First-principles data

1. AgSbS2 (P-1), Cd substituting for Ag (2-fold site), 1 in 8: SevenNet-0+D3(BJ) (machine-learned potential) (remark: doubtful: it relaxed to a cell whose proportions differ from the given one's by over 8%) energy of substitution -0.7 eV
2. Sc3CoIn (P6_3/mmc, No. 194), Ni at the Co position (Ni_{Co}), site fraction 1/6: DFT-HSE06 energy of substitution -0.7 eV
3. CoSn2 (I4/mcm), Ti substituting for Sn, 1 in 16: optB86b-vdW (remark: doubtful: it includes the strain energy of another functional's geometry) energy of substitution -0.5 eV
4. Al2NP (P-4m2), Ge substituting for N, 1 in 8: DFT-HSE06 (remark: doubtful: it includes the strain energy of another functional's geometry) energy of substitution 2.8 eV